{"formula": "adsorbed CH3 on Mo(321) with preadsorbed CO at 9.0 per nm²", "case": "slab area 1.11 × 10⁻¹⁴ cm² per cell", "xc": "optB88-vdW//rev-vdW-DF2", "remark": "the same calculation in rev-vdW-DF2 missed its lab check on clean surfaces; the layer has a lower arrangement that the search missed; the search may have missed a lower arrangement of the layer", "adsorption energy (negative if bound) [eV]": -2.22}
{"formula": "2H-MoSe2 (P63/mmc) with Cl on 2.08% of the Se sites (6.7×10²⁰ cm⁻³)", "case": "bulk layered crystal, periodic array of neutral dopants, at the undoped r2SCAN+rVV10 lattice, site symmetry 3m, no spin-orbit coupling", "xc": "TASK on r2SCAN+rVV10 geometries", "remark": "not checked against measurements; another form is close in energy, and other methods may prefer it; its carriers are neither clearly free nor bound; the conduction band edge is ill-defined", "shift on doping of the lowest level into which the conduction band edge splits (majority spin) [eV]": -0.244, "spectral weight of the lowest level into which the conduction band edge splits (majority spin) [%]": 17, "shift on doping of the second-lowest level into which the conduction band edge splits (majority spin) [eV]": -0.058, "spectral weight of the second-lowest level into which the conduction band edge splits (majority spin) [%]": 25, "shift on doping of the third-lowest level into which the conduction band edge splits (majority spin) [eV]": -0.006, "spectral weight of the third-lowest level into which the conduction band edge splits (majority spin) [%]": 53}
{"formula": "ScF3(100) slab at its fivefold-coordinated site", "case": "reaction Sc(THF)* + 3 F* → Sc vacancy + ScF3(THF)(g) at a top Sc atom (originally bonded to 5 F), periodic surface cell, 1.62 nm² in area", "xc": "ωB97M-V//r2SCAN+rVV10", "remark": "not checked against measurements; includes a rearrangement of the surface; the vacancy's form may be peculiar to r2SCAN+rVV10", "desorption energy of the etch product [eV]": 5.81}
{"formula": "reaction Ru(CH2CHCHCH2)(PhEt)* + O* → Ru(PhEt)* + CH2CHCHCH2O* on Ru(0001) precovered with 7.5 O per nm²", "case": "1.59 nm² cell, PhEt: ethylbenzene", "xc": "harmonic transition-state theory on rev-vdW-DF2", "remark": "this method missed its lab check on clean surfaces' barriers; an adsorbate's ring lies on the surface, and has nearly left its metal; an adsorbed state may be short-lived; the barrier may be far too high, as the path may not begin at the reactant's lowest pose; only an estimate, as no saddle converged; may be too fast, as any rise to the separated fragments isn't counted", "log10 of the forward rate constant in s⁻¹ (200 °C, per site at unit coverages)": -8.3, "log10 of the forward rate constant in s⁻¹ (300 °C, per site at unit coverages)": -4.4, "log10 of the forward rate constant in s⁻¹ (400 °C, per site at unit coverages)": -1.7}
{"formula": "Si-I", "case": "substitutional Fe dopant (FeSi)", "xc": "DD-RSH-CAM", "distance from the Fe atom to its nearest neighbour, Si (charge +1) [Å]": 2.45, "displacement of the Fe atom from the lattice site (charge +1) [Å]": 0.04}
{"formula": "a shorted capacitor of polar (Pca21) HfO2 (111) between Ru(0001) electrodes", "case": "6 cation planes thick, hcp Ru strained to fit the film, abrupt single-domain model, polarization counted from cubic fluorite, with 1/2 O removed and 1/2 F added for each outermost cation at its top interface, polarized away from the top interface, at the interface that the polarization points away from", "xc": "r2SCAN+rVV10", "remark": "not checked against measurements", "distance from the film's outermost cations to the electrode's first plane [Å]": 2.95, "buckling of the electrode's first plane [Å]": 0.17, "Bader charge of the nearer half of the electrode [e/nm²]": -0.44, "mean Bader charge of the film's outermost F [e]": -0.79, "mean Bader charge of the film's outermost O [e]": -1.26, "greatest height of the film's F beyond its outermost cations [Å]": 0.97}
{"formula": "amorphous SiO2 with free OH at a surface density of 1.4 groups/nm²", "case": "one impact of a neutral 5 eV Cl atom, incident along the normal, aimed at a point 0.1 Å from the highest Si atom, on a line that passes 1.28 Å from O at the top and 1.96 Å from H 0.1 Å above the top, slab at 0 K, depths below the host's highest atom, negative above it", "xc": "r2SCAN molecular dynamics", "remark": "the total energy wasn't well conserved; one trajectory, not a mean; a learned potential made the glass", "gain in potential energy (at 118.3 fs) [eV]": 2.76, "gain in potential energy (at 158.6 fs) [eV]": 2.24, "gain in potential energy (at 239.6 fs) [eV]": 1.85, "gain in potential energy (at 280.1 fs) [eV]": 1.78, "gain in potential energy (at 320.6 fs) [eV]": 1.54, "gain in potential energy (at 401.6 fs) [eV]": 1.48}
{"formula": "gas-phase ion-pair formation e⁻ + Si(NH2)(NMe2) → Si(NH2)⁻ + NMe2⁺ (rearranged) + e⁻", "xc": "CCSD(T)//ωB97X-D3(BJ)", "remark": "not checked against measurements; a ground state's spin is unsure", "thermochemical threshold energy at 0 K [eV]": 9.49}
{"formula": "vacuum-separated ZrO2 (111) slab containing 6 cation planes and constructed from the non-centrosymmetric orthorhombic structure (space group Pca2_1)", "case": "polar axis c, with 1 × (OH⁻ added on the positive face and H⁺ added on the negative face), doped with 1 La for Zr and 1 interstitial H per 46 Å² cell, dopants in the outermost cation layer at the polarization's negative face", "xc": "one-shot HSE06 on r2SCAN+rVV10 orbitals and geometries", "remark": "not checked against measurements; sensitive to the arrangement of H; the k-mesh can miss a band edge", "ionisation energy (polarization's positive face) [eV]": 7.30, "ionisation energy (polarization's negative face) [eV]": 5.86, "electron affinity (polarization's positive face) [eV]": 2.13, "electron affinity (polarization's negative face) [eV]": 0.69, "calculated band gap (counting any surface states) [eV]": 5.16}
{"formula": "Pd2Si", "sg": "P-62m", "case": "Mn at the Si position (MnSi), lowest-energy inequivalent site, rich limits bounded by the elemental phases or spontaneous vacancy formation, competing compounds not considered", "xc": "RPBE on r2SCAN geometries", "remark": "not checked against measurements", "solution energy (Pd-rich, Mn from bulk Mn) [eV]": -0.79, "solution energy (Si-rich, Mn from bulk Mn) [eV]": 1.19}
{"formula": "hexagonal La2O3", "sg": "P-3m1", "case": "Si on La's site next to a vacancy of La, charge -1, spin 1/2, about C1 symmetry, nucleus: O with 1 O at 2.40 Å and 4 La at 2.40 to 2.51 Å, 2.4 Å from the atom with the most spin", "xc": "HSE", "remark": "this charge is never the stable one", "principal ¹⁷O hyperfine value (smallest in size) [MHz]": -3.69, "principal ¹⁷O hyperfine value (middle in size) [MHz]": -3.87, "principal ¹⁷O hyperfine value (largest in size) [MHz]": -123, "core-polarization part of the isotropic ¹⁷O hyperfine coupling [MHz]": 34.7}
{"formula": "bare Pd(111) slab", "case": "O atom (in CO; bonded to C) of the adsorbed product of the step CoCp(CO)2 → Co(C5H5)(CO)* + CO*, 0.95 nm⁻² coverage", "xc": "r2SCAN+rVV10", "remark": "may be in another magnetic state; the product may have lower forms", "bond length O-C [Å]": 1.18, "height above the adsorbate-free surface's top heavy atom [Å]": 2.5}
{"formula": "O vacancy near the interface in Hf0.5Zr0.5O2/SiO2/Si(001)", "case": "2.1 Å into the amorphous SiO2 from interface 2, the first interface of SiO2 with Hf0.5Zr0.5O2, at a site bonded to 2 Si", "xc": "HSE", "remark": "one site in one model; one charge is only metastable; includes a wider rearrangement of the stack; this method missed its lab check; includes rebonding", "mass-weighted displacement ΔQ between the charge states (+2/0) [amu^½ Å]": 25.5}
{"formula": "diamond-cubic Ge", "sg": "Fd-3m", "case": "interstitial Co, at the measured lattice, charge +1, spin 1, about Td symmetry, nucleus: Ge with 4 Ge at 2.45 Å, 4.69 Å from the atom with the most spin, mean of 12 alike", "xc": "r2SCAN on HSE06 geometries", "remark": "the isotropic part lacks core polarization", "isotropic ⁷³Ge hyperfine coupling a [MHz]": -2.09, "axial ⁷³Ge hyperfine coupling b (A∥ = a + 2b) [MHz]": -0.24}
{"formula": "glassy InGaZnO4", "case": "Zn atom (with a share of the trapped electrons; neighbours O at 2.06, 2.16, 2.17 and 2.26 Å; nearest metal Ga at 2.60 Å; 1.94 Å from the defect) at an O vacancy holding one H (charge -1; as H on metal; the missing O was bonded to 2 Ga and 1 Zn; nearest metals Ga at 1.4 Å, Zn at 1.9 Å, Ga at 2.3 Å, Ga at 3.0 Å and Zn at 3.4 Å)", "xc": "r2SCAN ΔSCF", "remark": "not checked against measurements; a learned potential made the glass; it may ionize in a larger cell; metals trap two of the electrons, and in HSE06 such forms are almost never as stable as charge +1; without the cell's charged background, about 0.2 eV higher per unit of positive charge", "core-level Zn 2p binding-energy shift (relative to its element's mean in the defect-free film) [eV]": -0.45}
{"formula": "first intermediate (IM1) of the aqueous Ga(OH)2(H2O)-AsH2 + HF reaction (Ga–As cleavage, GaAs cluster model)", "case": "4 further explicit waters, etchant at 1 mol/L, a path on which the metal first binds the new group; at this point: with the bond whole and a new group other than water on the metal", "xc": "B3LYP-D4/C-PCM", "Ga-As distance (bond to the leaving group) [Å]": 2.418, "Ga-F distance (new bond) [Å]": 1.863, "angle between the new bond and the bond to the leaving group [degrees]": 115}